Computed values

Q: What does RPBE + transition-state theory with r2SCAN vibrations give for LaSi2 in I41/amd, no. 141 (0.2 at.% excess La) (remark: the same calculation in r2SCAN missed its lab check on diffusion in compounds; leaves out a mechanism that could be faster; a lower path may exist)?
A: The diffusion activation energy Q in the c direction at 300 °C for net transport of entire formula units (not tracer diffusion) is 3.88 eV, the common logarithm of the c-axis net-transport diffusivity (not the tracer value) of whole formula units in cm²/s at 100 °C is -50.4, the common logarithm of the c-axis net-transport diffusivity (not the tracer value) of whole formula units in cm²/s at 300 °C is -32.1 and the common logarithm of the c-axis net-transport diffusivity (not the tracer value) of whole formula units in cm²/s at 400 °C is -27.0.

Task: estimate the r2SCAN + transition-state theory with r2SCAN vibrations result for TiSi in Pnma (0.2 at.% excess Ti) (remark: this method missed its lab check on diffusion in compounds; leaves out a mechanism that could be faster; uses lower magnetic states in which it wasn't relaxed; a lower path may exist).
Answer: Ea of the formula-unit net-transport diffusivity (not tracer) at 300 °C, ∥ b 1.54 eV, common logarithm of the b-axis net-transport diffusivity (not the tracer value) of whole formula units in cm²/s at 100 °C -26.0, common logarithm of the b-axis net-transport diffusivity (not the tracer value) of whole formula units in cm²/s at 300 °C -18.7, common logarithm of the b-axis net-transport diffusivity (not the tracer value) of whole formula units in cm²/s at 400 °C -16.7, Arrhenius prefactor for net mass transport of formula units along [010], non-tracer diffusivity 7e-06 cm²/s and diffusional activation volume, net transport of stoichiometric formula units rather than tracer, b direction 0.30 atomic volumes